Ba₂SrSn₃O₉ (P3̄m1) (fixed Ba₂SrTi₃O₉ cell) was studied in PBE, where its theoretical band gap equals 2.03 eV.
Within MACE-MPA-0+D3(BJ) (machine-learned potential), cinnabar-type HgO (-0.75% axial strain in the [11̄00] direction) is found to have a total energy per atom referenced to zero strain of 0.141 meV per atom and a σ (uniaxial, tension positive) of -0.360 GPa.
Within r2SCAN+D4, Cu2InGaO4 (P-6m2) (-0.75% uniaxial strain along [0001]) is found to have a theoretical minimum direct band gap of 1.495 eV.
Within r2SCAN, NaTl-type LiCd (Fd-3m) is found to have a N(E) within ~0.2 eV of EF of 0.315 states/eV per atom and an average band velocity magnitude at EF of 10.80 10⁵ m/s.
ZrSe2 (P42/nmc) was studied in LAK (remark: doubtful: it includes the strain energy of another functional's geometry), where its E − E(P21/c) equals 177.7 meV per atom.
HfTe₂ (P3̄m1) was studied in PBE+D3(BJ), where its V/N equals 28.6 Å3/atom.
Within PBE, ScAl₂BN₄ (Pm) is found to have a V/N of 10.3 Å3/atom.
HfW₃N₄ (Cmmm) was studied in PBE, where its N(E) within ~0.2 eV of EF equals 0.475 states/eV per atom.
Within HSE06, Cs₂GeCl₃I₃ (R3m) (+0.75% axial strain in the [0001] direction) is found to have a theoretical band gap of 1.09 eV.
Within r2SCAN, CuGaW₂O₈ (C2/c) (biaxially strained by -2% in the (100) plane) is found to have a distance from tungsten to the furthest atom in its first coordination sphere of 2.169 Å and a strain perpendicular to the (100) plane of 2.061 %.
MoW₃ (P2/m) was studied in PBE, where its N(E) within ~0.2 eV of EF equals 0.485 states/eV per atom and its average band velocity magnitude at EF equals 7.273 10⁵ m/s.
Within LDA, Zn₃CTe (Pmmm) is found to have a N(E) within ~0.2 eV of EF of 0.221 states/eV per atom.
Within optB88-vdW, W₂Mo₂SeTe₇ (Pm) is found to have a V/N of 26.6 Å3/atom.
MgZn2PAs (P3m1) was studied in PBEsol, where its elastic stiffness c44 equals 27.72 GPa.
Within PBE+D3(BJ), AgO₄I (I4̄2m) (biaxially strained by +2% in the (001) plane, cell otherwise fixed) (remark: doubtful: the gap is so narrow that the bands may be inverted) is found to have a harmonic average of the effective mass of holes over crystal directions of 1.972 m0.
Within r2SCAN, CsCoV₂O₇ (P2/c) is found to have a largest local spin magnetic moment μ_spin of 0.000 μ_B.